Calculated properties

Crystal & Space group & Case & Theory & Remark & Result \\
\hline
BaPtSb & P-6m2 & Ga substituting for Sb, 1 in 8 & DFT-r2SCAN & - & lattice constant a 4.547 Å; lattice constant c 4.938 Å; mean distance from the doped site to its 3 nearest neighbours 2.468 Å; change in volume per atom -1.216 % \\
FeB-type TiSi(100) surface & - & 13.1 Å thick film & DFT-r2SCAN & - & work function 2.88 eV \\
orthorhombic TiHfGe$_2$Si$_2$ & F222, No. 22 & - & PET-MAD-S 1.6 (machine-learned potential) & - & volume 15.9 Å³/atom \\
tetragonal TiNbO$_4$ & I$\bar{4}$m2, No. 119 & - & AM05 & doubtful: the smearing may have much effect on the result & spin polarisation near the Fermi level 13.84 %; largest spin moment on one atom 0.138 μB \\
rhombohedral BiSbSeTe$_2$ & R3m, No. 160 & - & SevenNet-l3i5+D3(BJ) (machine-learned potential) & - & shear modulus (Hill average) 16.06 GPa; Young's modulus (Hill average) 41.81 GPa; elastic constant C11 64.89 GPa; elastic constant C12 25.62 GPa; elastic constant C13 26.88 GPa; elastic constant C33 38.50 GPa \\
rhombohedral ordered Sc$_{0.5}$In$_{0.5}$N(11$\bar{2}$0) surface & R$\bar{3}$m, No. 166 & 6.6 Å thick film & DFT-PBEsol & - & electron affinity 4.10 eV \\
trigonal ScInAlN$_3$ & P3m1, No. 156 & V$_\text{Al}^{×}$, 24-atom host supercell & DFT (LDA) & doubtful: the moment doesn't fit the electron count, so bands are partly filled on this k-mesh & net spin moment of the cell 1.149 μB; largest spin moment on one atom 0.211 μB \\
rhombohedral Be$_3$ZnSSe$_3$ & R3m, No. 160 & - & DFT-PBE & - & elastic constant C33 151.1 GPa; elastic constant C44 41.39 GPa \\